{"compound": "AlGa3N3As", "space_group": "Cm, No. 8", "method": "AM05", "remark": "doubtful: it includes the strain energy of another functional's geometry", "enthalpy of mixing ΔH_mix from the Cm end members Ga4N3As and Al4N3As [meV/atom]": -5.262}